Simulation summary

Formula & Symmetry & Case & Functional & Refractive index n at 589 nm with electron-hole interaction & experiment \\
\hline
GeSe2 & I-42d & +0.8% biaxial strain parallel to (001) & G0W0+BSE & 2.681 & unstrained GeSe2 (phase not stated): refractive index = 2.65 (at 589 nm, least principal value) \\
AlGa2N3 & F222 & - & HSE06+BSE & 2.325 & - \\
C6H11NO2 & P-1 & +1.5% [010] uniaxial strain & HSE06+BSE & 1.690 & - \\
ZnPbIn2Cl6 & R-3 & - & HSE06+BSE & 2.370 & - \\
HgI & I4/mmm & -3% biaxial strain parallel to (001) & G0W0+BSE & 3.382 & - \\
PbInAlMgO6 & R3 & - & HSE06+BSE & 2.220 & - \\
Y4Ba3O9 & R3 & +2.4% biaxial strain parallel to (0001) & HSE06+BSE & 2.086 & - \\
AlLuH6 & R-3m & pressure: 2 GPa & HSE06+BSE & 2.773 & - \\